{"formula": "Ca2Ta2O7", "sg": "Fd-3m", "xc": "DFT-PBEsol", "remark": "without LO-TO splitting", "maximum zone-center phonon frequency (no LO-TO splitting) [cm⁻¹]": 899}
{"formula": "CuPtBa2", "sg": "No. 160", "xc": "DFT-PBEsol", "remark": "without LO-TO splitting", "maximum zone-center phonon frequency (no LO-TO splitting) [cm⁻¹]": 167}
{"formula": "Ni5Sn", "sg": "Cmmm", "xc": "DFT (r2SCAN)", "remark": "without LO-TO splitting", "maximum zone-center phonon frequency (no LO-TO splitting) [cm⁻¹]": 260}
{"formula": "Ti6O", "sg": "No. 162", "case": "+2% uniaxial strain along [11-20]", "xc": "CHGNet 0.3.0 (machine-learned potential)", "remark": "without LO-TO splitting", "maximum zone-center phonon frequency (no LO-TO splitting) [cm⁻¹]": 198}
{"formula": "Rb2SnCd2Te4", "sg": "C2/m", "xc": "DFT (r2SCAN)", "remark": "without LO-TO splitting", "maximum zone-center phonon frequency (no LO-TO splitting) [cm⁻¹]": 162}
{"formula": "PtNiAs2", "sg": "No. 164", "xc": "SevenNet-0 (machine-learned potential)", "remark": "without LO-TO splitting", "maximum zone-center phonon frequency (no LO-TO splitting) [cm⁻¹]": 234}
{"formula": "InScK2I4Br2", "sg": "No. 2", "xc": "DFT-PBEsol", "remark": "without LO-TO splitting", "maximum zone-center phonon frequency (no LO-TO splitting) [cm⁻¹]": 240}
{"formula": "Pt4Ti3", "sg": "No. 139", "case": "+1.6% uniaxial strain along [100], other dimensions held", "xc": "DFT (r2SCAN)", "remark": "without LO-TO splitting", "maximum zone-center phonon frequency (no LO-TO splitting) [cm⁻¹]": 267}
{"formula": "CuSc2Si2", "sg": "No. 127", "xc": "DFT-PBEsol", "remark": "without LO-TO splitting", "maximum zone-center phonon frequency (no LO-TO splitting) [cm⁻¹]": 419}
{"formula": "CdI2-type nickel(IV) oxide", "xc": "rVV10", "remark": "doubtful: it relaxed to a cell whose proportions differ from the given one's by over 8%; without LO-TO splitting", "maximum zone-center phonon frequency (no LO-TO splitting) [cm⁻¹]": 613}
{"formula": "Zn5S2Se2Te", "sg": "R3m", "xc": "DFT-PBEsol", "remark": "without LO-TO splitting", "maximum zone-center phonon frequency (no LO-TO splitting) [cm⁻¹]": 327}
{"formula": "SrBa2H3O3Br3", "sg": "No. 146", "xc": "DFT-PBEsol", "remark": "doubtful: differences from other cells or methods may come from unequal k-meshes, smearings or other settings; without LO-TO splitting", "maximum zone-center phonon frequency (no LO-TO splitting) [cm⁻¹]": 3587}